First-principles data

PBE0-D3(BJ)//ωB97X-D3(BJ) run on the gas-phase dissociative ionization e⁻ + SiCpCl → SiCp + Cl⁺ + 2 e⁻ (remark: not checked against measurements) finished: thermochemical threshold E_th(0 K) = 17.43 eV
r²SCAN on r²SCAN+rVV10 geometries run on hydroxylated monoclinic HfO2(-111) surface (2.3 terminal OH/nm², 2.3 bridging OH/nm²), surface Hf atom (bonded to 6 O, and to Cl of the adsorbate; 1.6 Å below the adsorbate-free surface's top heavy atom; one of 2 alike) beside intact adsorbed AlCl3, surface coverage 0.76 nm⁻² finished: ground-state Bader charge of Hf = 2.65 e, Bader charge on Hf in the core-hole state, including the charge of the hole = 2.77 e
r2SCAN run on InGaZnO4 in P2/m, complex formed by a Sn-for-Ga substitution and the O vacancy (Sn_Ga–V_O), Ga/Zn row ordering, q = +1, O site with 2 × Ga at 1.88–2.15 Å and 2 × Zn at 1.97 Å finished: Bader charge of one O atom 2.3 Å from the defect center = -1.30 e, 2-atom average of the Zn net atomic charge (Bader) at 2.4 Å from the defect center = 1.19 e, Bader charge of one O atom 2.5 Å from the defect center = -1.30 e, 2-atom average of the O net atomic charge (Bader) at 2.6 Å from the defect center = -1.29 e, Bader charge of one Ga atom 2.7 Å from the defect center = 1.87 e, 2-atom average of the O net atomic charge (Bader) at 3.0 Å from the defect center = -1.29 e
rev-vdW-DF2//r²SCAN+rVV10 run on α-cristobalite SiO2(101) with 4.9 single silanols per nm², reaction O-H* + HfCp(NMe2)3 → O-Hf(NMe2)3* + CpH (first ligand exchange), 1.63 nm² cell (remark: r2SCAN+rVV10 missed its lab check on barriers; a higher saddle may lie on the way) finished: ΔE‡ (from the adsorbed state) = 0.81 eV, transition state energy with respect to the isolated reactants = -0.13 eV
RPBE run on a 5-atom Mo cluster on Cu(100), lowest form found, unreacted with the surface (remark: the same calculation in r2SCAN+rVV10 missed its lab check; rests on an intact structure that is metastable against reacting with the surface) finished: average adatom–adatom binding energy per atom of the cluster, isolated-adatom reference (positive = attractive) = 1.79 eV, adatom detachment energy (one atom, final state an isolated adatom) = 1.65 eV, formation energy per atom relative to the bulk metal = 1.68 eV, mean adsorption energy per atom relative to free atoms (positive = exothermic) = 3.97 eV, energy required to break up into separate 3- and 2-atom clusters on the surface = 1.66 eV
DD-RSH-CAM run on Si, Hf substitutional (Hf_Si) (remark: not converged with the cell's size; a charge may not be stable) finished: emission bandwidth at 300 K for electron capture by a center of charge +1 = 0.24 eV
r²SCAN-D4//PBE0-D3(BJ) run on gas-phase reaction Sn(tBu)4 → SnH(tBu)3 + Me2C=CH2 (remark: not checked against measurements) finished: ΔH^‡(298 K), single step = 313.5 kJ/mol
r2SCAN run on dual cation-doped m-Hf0.5Zr0.5O2 (P21/c) with Al on 6.25% and Gd on 6.25% of cation sites and charge-compensating vacancies on 3.12% of O sites, zero pressure, one Hf14Zr14Al2Gd2O62 SQS (remark: a more distorted form of the stress-free monoclinic phase is lower) finished: mean strain-clamped static permittivity, electronic plus ionic = 18.8, minimum principal value of the static relative permittivity tensor at fixed strain = 16.1, intermediate principal static dielectric constant at constant strain = 19.3, maximum principal static dielectric constant, strain-clamped = 21.1